r²SCAN+rVV10 run on Si0.5Ge0.5(100)-(2×1), with one H on each dimer atom, etch step (*Ge)2(*SiH)GeH + HF(g) → (*Ge)(*SiH)GeHF + *GeH (HF breaking the Ge-Ge back bond), 1.22 nm² cell (remark: one random arrangement of the alloy) finished: zero-point energy contribution to the activation energy from the adsorbed state = -0.09 eV, zero-point correction to the apparent activation barrier, measured from the separated reactants = -0.05 eV, zero-point correction to the adsorption energy before reaction = 0.04 eV, zero-point correction to ΔEr, infinitely separated reactants to product = 0.01 eV
r²SCAN+rVV10 run on (010) surface of YF3, ligand transfer F* + SiHCl(CH3)2 → Cl* + SiHF(CH3)2, which hands Cl to a top Y atom (originally bonded to 8 F), 1.66 nm² cell finished: zero-point energy contribution to the activation energy from the adsorbed state = 0.00 eV, zero-point correction to the apparent activation barrier, measured from the separated reactants = 0.03 eV, zero-point correction to the adsorption energy before reaction = 0.03 eV, ZPE correction to the reaction energy (separated reactants → separated products) = 0.00 eV
r²SCAN+rVV10 run on β-Si3N4(0001) with 6.0 OH and 6.0 NH per nm², etch step (*N)2(*NH)Si(OH) + H2O(g) → (*N)2Si(OH)2···*NH2 (H2O adding across the Si-N back bond (to *NH), with a neighbouring group of the surface as the proton's relay), 1.50 nm² cell (remark: the surface is metastable, as it has a lower form) finished: zero-point contribution to the activation barrier measured from the adsorbed reactant = -0.05 eV, ZPE(TS) − ZPE(separated reactants) = 0.05 eV, ZPE correction to the reactant adsorption energy = 0.1 eV, zero-point term in the energy of reaction, referenced to the separated reactants = 0.16 eV
r²SCAN+rVV10 run on Si(100)-(2×1) with one OH and one H per dimer, all OH on the same side of the dimer row, reaction O-H* + MoO2Cl2 → O-MoO2Cl* + HCl (first ligand exchange), 1.18 nm² cell finished: ZPE contribution to the surface reaction barrier Ea, referenced to the adsorbed reactant = -0.15 eV, ΔZPE of the transition state relative to the separated reactants = -0.10 eV, zero-point energy correction to the adsorption energy before reaction = 0.05 eV, ZPE correction to the reaction energy, separated reactants → separated products = -0.11 eV